Computed values

| crystal | system | functional | remark | result |
|---|---|---|---|---|
| hydroxylated α-cristobalite SiO2(101) (single silanols, 4.9 OH/nm²) | reaction Ta-O-H* + LaCp3 → Ta-O-La(C5H5)2* + CpH (next cycle's ligand exchange; following O-H* + TaCl5 → O-TaCl4* + HCl and then O-TaCl4* + H2O → O-TaCl3(OH)* + HCl and then O-TaCl3(OH)* + H2O → O-TaCl2(OH)2* + HCl and then O-TaCl2(OH)2* + H2O → O-TaCl(OH)3* + HCl and then O-TaCl(OH)3* + H2O → O-Ta(OH)4* + HCl; the grafted Ta is bonded to one O and one OH of the surface), A_cell = 1.63 nm² | r2SCAN+rVV10 | - | zero-point correction to the activation barrier (from the adsorbed state) -0.11 eV; zero-point correction to the transition-state energy (relative to the separated reactants) -0.11 eV; zero-point correction to the adsorption energy before reaction 0.00 eV; zero-point correction to the reaction energy (from the separated reactants to the separated products) -0.01 eV |
| clean InN(10-10) | reaction SiH4(g) → SiH3* + H* (dissociative adsorption; SiH3 goes to the In atom and H to the N atom) at two top atoms that face each other across a trough (bare In and bare N), 1.61 nm² cell | r2SCAN+rVV10 | - | zero-point correction to the activation barrier (from the adsorbed state) -0.11 eV; zero-point correction to the transition-state energy (relative to the separated reactants) -0.07 eV; zero-point correction to the adsorption energy before reaction 0.04 eV |
| Si(100) 2×1 with both atoms of every dimer bearing one Cl | etch step (*Ge)2(*GeCl)SiCl + Cl(g) → (*Ge)(*GeCl)SiCl2 + *Ge• (Cl• breaking the Si-Ge back bond, from the Si side; Ge in place of three of the site's Si neighbours), 1.18 nm² slab cell | r2SCAN+rVV10 | a structure isn't fully relaxed; its electronic state is in doubt; the saddle covers only part of the step; the saddle may be that of another motion | zero-point correction to the activation barrier (from an intermediate) -0.03 eV |
| bare p(2×2) reconstruction of Ge(100), dimers buckled | reaction Zr(NMe2)4 → Zr(NMe2)3* + NMe2* (dissociative adsorption), in-plane supercell area 1.28 nm² | r2SCAN+rVV10 | crowded by its periodic images; the saddle may be that of another motion | zero-point correction to the activation barrier (from the adsorbed state) -0.02 eV; zero-point correction to the transition-state energy (relative to the separated reactants) 0.04 eV |